Simulation summary

We ran r2SCAN+rVV10 on a 2-atom Cu cluster on bare Si0.5Ge0.5(100), with buckled dimers (p(2×2)) (most stable three-dimensional or standing geometry) (remark: an atom lies within the surface) and found that its shortest Cu-Cu distance within the cluster is 2.53 Å, its shortest distance to a surface Si atom is 2.33 Å, its net Bader charge on the cluster is 0.09 e, its net Hirshfeld spin moment on the cluster is 0.0 μB and its adhesion energy against the free cluster frozen in this shape (positive if bound) is 4.69 eV.
We ran r2SCAN+rVV10 on a cluster of 2 copper atoms on the (101) face of α-cristobalite SiO2 bearing 4.9 NH2 groups per square nanometer (most stable three-dimensional or standing geometry) (remark: the surface is metastable, as it has a lower form) and found that its shortest Cu-Cu distance within the cluster is 2.26 Å, its shortest distance to a surface N atom is 2.05 Å, its net Bader charge on the cluster is -0.09 e, its net Hirshfeld spin moment on the cluster is 0.0 μB and its adhesion energy against the free cluster frozen in this shape (positive if bound) is 1.70 eV.
When a 3-atom Cu cluster on bare cubic TaN(100), distorted (lowest heaped or upright form) is calculated with GGA-PBEsol (remark: a soft, vacancy-free slab, unlike the real crystal), the shortest Cu-Cu distance within the cluster is 2.27 Å, the shortest distance to a surface N atom is 1.88 Å, the net Bader charge on the cluster is -0.09 e, the net Hirshfeld spin moment on the cluster is 0.0 μB and the adhesion energy against the free cluster frozen in this shape (positive if bound) is 4.38 eV.
When a 4-atom copper nucleus on the clean TiN(100) surface (most stable three-dimensional or standing geometry) is calculated with r2SCAN+rVV10, the shortest Cu-Cu distance within the cluster is 2.27 Å, the shortest distance to a surface N atom is 1.89 Å, the net Bader charge on the cluster is -0.19 e, the net Hirshfeld spin moment on the cluster is 0.0 μB and the adhesion energy against the free cluster frozen in this shape (positive if bound) is 5.01 eV.
When a 4-atom Cu cluster on bare NiAl(110) (lowest heaped or upright form) is calculated with r2SCAN+rVV10, the shortest Cu-Cu distance within the cluster is 2.35 Å, the shortest distance to a surface Ni atom is 2.38 Å, the net Bader charge on the cluster is -0.85 e, the net Hirshfeld spin moment on the cluster is 0.0 μB and the adhesion energy against the free cluster frozen in this shape (positive if bound) is 7.89 eV.
We ran r2SCAN+rVV10 on a 6-atom copper nucleus on the clean TaC(100) surface (most stable three-dimensional or standing geometry) and found that its shortest Cu-Cu distance within the cluster is 2.35 Å, its shortest distance to a surface C atom is 1.92 Å, its net Bader charge on the cluster is -0.30 e, its net Hirshfeld spin moment on the cluster is 0.0 μB and its adhesion energy against the free cluster frozen in this shape (positive if bound) is 8.66 eV.
We ran r2SCAN+rVV10 on Cu_6 on one layer of hexagonal BN (h-BN) (lowest-energy structure lying parallel to the surface) (remark: the flat form isn't level) and found that its shortest Cu-Cu distance within the cluster is 2.30 Å, its shortest distance to a surface N atom is 2.12 Å, its net Bader charge on the cluster is 0.05 e, its net Hirshfeld spin moment on the cluster is 0.0 μB and its adhesion energy against the free cluster frozen in this shape (positive if bound) is 1.26 eV.
We ran r2SCAN+rVV10 on a 5-atom Cu cluster on bare AlN(10-10) (lowest heaped or upright form) and found that its shortest Cu-Cu distance within the cluster is 2.29 Å, its shortest distance to a surface N atom is 1.88 Å, its net Bader charge on the cluster is -0.27 e, its net Hirshfeld spin moment on the cluster is 0.5 μB and its adhesion energy against the free cluster frozen in this shape (positive if bound) is 7.70 eV.
When an adsorbed Cu 4-mer on O-modified Mo(110) (2×1 adlayer, θ = 1/2, threefold-coordinated sites) (most stable three-dimensional or standing geometry) is calculated with r2SCAN+rVV10, the shortest Cu-Cu distance within the cluster is 2.32 Å, the shortest distance to a surface O atom is 1.90 Å, the net Bader charge on the cluster is 0.46 e, the net Hirshfeld spin moment on the cluster is 0.0 μB and the adhesion energy against the free cluster frozen in this shape (positive if bound) is 6.63 eV.
We ran GGA-PBEsol on a 5-atom copper nucleus on the clean RuO2(110) surface (lowest-energy structure lying parallel to the surface) (remark: the slab's magnetism may be an artefact; the flat form may be barely stable, or a saddle) and found that its shortest Cu-Cu distance within the cluster is 2.35 Å, its shortest distance to a surface O atom is 1.91 Å, its net Bader charge on the cluster is 1.71 e, its net Hirshfeld spin moment on the cluster is 0.0 μB and its adhesion energy against the free cluster frozen in this shape (positive if bound) is 8.03 eV.
When 2-atom Cu nucleus on H-terminated Si(111) (1 H per top Si) (most stable three-dimensional or standing geometry) is calculated with r2SCAN+rVV10, the shortest Cu-Cu distance within the cluster is 2.24 Å, the shortest distance to a surface Si atom is 2.34 Å, the net Hirshfeld spin moment on the cluster is 0.0 μB and the adhesion energy against the free cluster frozen in this shape (positive if bound) is 1.68 eV.